Simulation summary

Calculations on tetrakis(ethylmethylamido)hafnium adsorbed on a full inhibitor layer of bis(dimethylamino)dimethylsilane (bound by SiMe2(NMe2)2 + H* → SiC4H12N* + C2H7N; 1.7 per nm²) on amorphous HfO2 with 6.7 OH per nm² (1.19 nm² cell, gas at 10 Pa) with transition-state theory on optB88-vdW//r²SCAN+rVV10 (remark: not checked against measurements; one patch of a glass that a learned potential made; with estimated vibrations) yield a log10 of the equilibrium fractional coverage by the intact molecule, ignoring reactions (250 °C) of -4.7.

Calculations on Mo(CO)6 adsorbed on a full inhibitor layer of trichloro(propyl)silane (bound by Si(nPr)Cl3 → SiC3H7* + 3 Cl*; 1.3 per nm²) on W(110) (clean surface) (1.48 nm² slab cell, gas phase at 10 Pa) with transition-state theory on optB88-vdW//r²SCAN+rVV10 (remark: not checked against measurements; the adsorbed molecule has taken so much charge that it has all but reacted; the inhibitors move aside, over an unknown barrier; with estimated vibrations) yield a log10 of the equilibrium fractional coverage by the intact molecule, ignoring reactions (250 °C) of 0.0.

Calculations on (cyclopentadienyl)tris(dimethylamido)hafnium adsorbed on a-SiO2 surface terminated by 4.1 Si-CH3 nm⁻² (1.45 nm² slab cell, gas phase at 10 Pa) with transition-state theory on ωB97M-V//r²SCAN+rVV10 (remark: not checked against measurements; one patch of a glass that a learned potential made; the slab may have a lower form) yield a log10 of the equilibrium fractional coverage by the intact molecule, ignoring reactions (250 °C) of -7.5.

Calculations on bis(ethylcyclopentadienyl)ruthenium adsorbed on a full inhibitor layer of benzenethiol (bound by PhSH → C6H5S* + ½ H2; 5.4 per nm²), less one molecule per cell, on Cu(111) (clean surface) (1.48 nm² slab cell, gas phase at 10 Pa) with transition-state theory on r²SCAN+rVV10 (remark: not checked against measurements; with estimated vibrations) yield a log10 of the equilibrium fractional coverage by the intact molecule, ignoring reactions (250 °C) of -9.3.

Calculations on HfCl4 adsorbed on a full inhibitor layer of (dimethylamino)trimethylsilane (bound by SiMe3(NMe2) → SiC5H14N* + ½ H2; 1.9 per nm²) on Ru(0001) (clean surface) (1.57 nm² slab cell, gas phase at 10 Pa) with transition-state theory on r²SCAN+rVV10 (remark: not checked against measurements; it binds more strongly between the inhibitors; rates may be too high at low temperature; with estimated vibrations) yield a log10 of the equilibrium fractional coverage by the intact molecule, ignoring reactions (250 °C) of -9.2.

With transition-state theory on r²SCAN+rVV10, we obtain for MoOCl4 adsorbed on pristine amorphous Al2O3 (1.11 nm² slab cell, gas phase at 10 Pa) (remark: one patch of a glass that a learned potential made; the adsorbed molecule has a nearly broken bond) a log10 of the equilibrium fractional coverage by the intact molecule, ignoring reactions (250 °C) of 0.0.

Calculations on tetrakis(dimethylamido)hafnium adsorbed on disordered RuO2 layer on Ru(0001), with 3.8 OH per nm² (a model of ruthenium's native oxide) (1.57 nm² cell, gas at 10 Pa) with transition-state theory on rev-vdW-DF2//r²SCAN+rVV10 (remark: not checked against measurements; a structure isn't fully relaxed; includes a change of the surface's moments; includes a rearrangement of the surface; its electronic state is in doubt; one patch of a glass that a learned potential made) yield a log10 of the equilibrium fractional coverage by the intact molecule, ignoring reactions (250 °C) of 0.0.

With transition-state theory on r²SCAN+rVV10, we obtain for (cyclopentadienyl)tris(dimethylamido)hafnium adsorbed on a full inhibitor layer of acetylacetone (enol) (bound by Hacac + NH2* → C5H7O2* + NH3; 3.4 per nm²), less one molecule per cell, on amorphous Si3N4 film surface with NH2 and NH site densities of 4.3 and 4.3 nm⁻², respectively (1.16 nm² slab cell, gas phase at 10 Pa) (remark: not checked against measurements; one patch of a glass that a learned potential made; the slab has a lower form; with estimated vibrations) a log10 of the equilibrium fractional coverage by the intact molecule, ignoring reactions (250 °C) of -7.4.

With transition-state theory on rev-vdW-DF2//r²SCAN+rVV10, we obtain for MoCl5 adsorbed on a full inhibitor layer of p-toluidine (bound by toluidine → C7H8N* + ½ H2; 2.0 per nm²), less one molecule per cell, on bare Mo(110) (1.54 nm² cell, gas at 10 Pa) (remark: not checked against measurements; with estimated vibrations) a log10 of the equilibrium fractional coverage by the intact molecule, ignoring reactions (400 °C) of 0.0.

Calculations on phenylphosphonic acid adsorbed on bare TiN(100) slab (1.16 nm² slab cell, gas phase at 10 Pa) with transition-state theory on r²SCAN+rVV10 (remark: not checked against measurements) yield a log10 of the equilibrium fractional coverage by the intact molecule, ignoring reactions (250 °C) of 0.0.